Ag2CuZn [P4mm] was studied in HSE06 hybrid DFT, where its elastic stiffness c13 equals 94.14 GPa, its elastic stiffness c33 equals 101.6 GPa, its elastic stiffness c44 equals 60.88 GPa, its Voigt-Reuss-Hill Poisson ratio ν_VRH equals 0.373, its longitudinal wave velocity of the polycrystalline aggregate equals 3.792 km/s and its v_t (polycrystal) equals 1.706 km/s.
CuLuOTe [P4/nmm, no. 129] was studied in HISS, where its elastic stiffness c13 equals 49.83 GPa, its elastic stiffness c33 equals 121.9 GPa, its elastic stiffness c44 equals 23.71 GPa, its Voigt-Reuss-Hill Poisson ratio ν_VRH equals 0.306, its longitudinal wave velocity of the polycrystalline aggregate equals 3.905 km/s and its v_t (polycrystal) equals 2.064 km/s.
Li2Ba2SbBi [P-6m2, no. 187] was studied in SG4, where its elastic stiffness c13 equals 20.03 GPa, its elastic stiffness c33 equals 41.02 GPa, its elastic stiffness c44 equals 27.23 GPa, its Voigt-Reuss-Hill Poisson ratio ν_VRH equals 0.193, its longitudinal wave velocity of the polycrystalline aggregate equals 3.398 km/s and its v_t (polycrystal) equals 2.096 km/s.
Cu2MgSr [R3m, no. 160] was studied in DFT (PBEsol), where its elastic stiffness c13 equals 27.73 GPa, its elastic stiffness c33 equals 36.55 GPa, its elastic stiffness c44 equals 17.75 GPa, its unscreened plasma energy averaged over polarisation directions equals 5.067 eV, its bare in-plane plasma frequency ω_p,ab equals 5.606 eV and its product of resistivity and electron mean free path, averaged over directions equals 14.29 10⁻¹⁶ Ω m².
Mn3Ta2Ti [P4/mmm, no. 123] was studied in DFT (PBEsol), where its elastic stiffness c13 equals 126.9 GPa, its elastic stiffness c33 equals 436.8 GPa, its elastic stiffness c44 equals 69.05 GPa, its maximum local spin moment equals 0.184 μ_B, its Voigt-Reuss-Hill Poisson ratio ν_VRH equals 0.316 and its longitudinal wave velocity of the polycrystalline aggregate equals 5.567 km/s.
Within SG4, Fr2RbH3 [I4/mmm] is found to have an elastic stiffness c13 of 2.05 GPa, an elastic stiffness c33 of 24.61 GPa, an elastic stiffness c44 of 5.95 GPa, a Voigt-Reuss-Hill Poisson ratio ν_VRH of 0.178, a longitudinal wave velocity of the polycrystalline aggregate of 2.020 km/s and a v_t (polycrystal) of 1.264 km/s.
CrPbF6 [R-3m, no. 166] was studied in DFT (PBEsol), where its elastic stiffness c13 equals 45.20 GPa, its elastic stiffness c33 equals 137.6 GPa, its elastic stiffness c44 equals 18.08 GPa, its maximum local spin moment equals 1.707 μ_B, its Voigt-Reuss-Hill Poisson ratio ν_VRH equals 0.373 and its longitudinal wave velocity of the polycrystalline aggregate equals 3.889 km/s.
CdInPSe [R3m] was studied in DFT (PBEsol), where its elastic stiffness c13 equals 38.66 GPa, its elastic stiffness c33 equals 105.9 GPa, its elastic stiffness c44 equals 19.56 GPa, its Voigt-Reuss-Hill Poisson ratio ν_VRH equals 0.328, its longitudinal wave velocity of the polycrystalline aggregate equals 4.149 km/s and its v_t (polycrystal) equals 2.097 km/s.
MgPbHg2S4 [I-42m] was studied in DFT (PBEsol), where its elastic stiffness c13 equals 46.61 GPa, its elastic stiffness c33 equals 55.25 GPa, its elastic stiffness c44 equals 5.11 GPa, its Voigt-Reuss-Hill Poisson ratio ν_VRH equals 0.441, its longitudinal wave velocity of the polycrystalline aggregate equals 3.193 km/s and its v_t (polycrystal) equals 1.041 km/s.
Within DFT (PBEsol), CuIrLaCa [P3m1, no. 156] is found to have an elastic stiffness c13 of 48.64 GPa, an elastic stiffness c33 of 143.2 GPa, an elastic stiffness c44 of 24.87 GPa, an unscreened plasma energy averaged over polarisation directions of 3.921 eV, a bare in-plane plasma frequency ω_p,ab of 2.684 eV and a bare c-axis plasma frequency ω_p,c of 5.632 eV.
Ir2Pt [P-3m1, no. 164] was studied in r2SCAN meta-GGA, where its elastic stiffness c13 equals 206.4 GPa, its elastic stiffness c33 equals 577.2 GPa, its elastic stiffness c44 equals 149.0 GPa, its Voigt-Reuss-Hill Poisson ratio ν_VRH equals 0.293, its longitudinal wave velocity of the polycrystalline aggregate equals 5.023 km/s and its v_t (polycrystal) equals 2.719 km/s.
Within DFT (PBEsol), TiLiCsF6 [P312, no. 149] is found to have an elastic stiffness c13 of 15.67 GPa, an elastic stiffness c33 of 41.20 GPa, an elastic stiffness c44 of 11.51 GPa, a Voigt-Reuss-Hill Poisson ratio ν_VRH of 0.305, a longitudinal wave velocity of the polycrystalline aggregate of 3.530 km/s and a v_t (polycrystal) of 1.868 km/s.
Within DFT (PBEsol), RhMg2Sr [R3m, no. 160] is found to have an elastic stiffness c13 of 22.61 GPa, an elastic stiffness c33 of 49.41 GPa, an elastic stiffness c44 of 16.34 GPa, an unscreened plasma energy averaged over polarisation directions of 3.978 eV, a bare in-plane plasma frequency ω_p,ab of 4.311 eV and a bare c-axis plasma frequency ω_p,c of 3.212 eV.
ZnRuSrH6 [R3m, no. 160] was studied in DFT (PBEsol), where its elastic stiffness c13 equals 29.66 GPa, its elastic stiffness c33 equals 64.56 GPa, its elastic stiffness c44 equals 1.69 GPa and its Voigt-Reuss-Hill Poisson ratio ν_VRH equals 0.394.
GaHfSc2 [P4/mmm, no. 123] was studied in HSEsol, where its elastic stiffness c13 equals 74.74 GPa, its elastic stiffness c33 equals 112.8 GPa, its elastic stiffness c44 equals 96.08 GPa, its Voigt-Reuss-Hill Poisson ratio ν_VRH equals 0.235, its longitudinal wave velocity of the polycrystalline aggregate equals 4.891 km/s and its v_t (polycrystal) equals 2.879 km/s.
Within DFT (PBEsol), NiRhMo2 [P4/mmm, no. 123] is found to have an elastic stiffness c13 of 212.6 GPa, an elastic stiffness c33 of 413.7 GPa, an elastic stiffness c44 of 170.8 GPa, a Voigt-Reuss-Hill Poisson ratio ν_VRH of 0.304, a longitudinal wave velocity of the polycrystalline aggregate of 6.416 km/s and a v_t (polycrystal) of 3.407 km/s.